DFT results

1. Ag2ZnGeS4 (I-42m): optPBE-vdW orientationally averaged effective hole mass (harmonic average) 0.266 m_e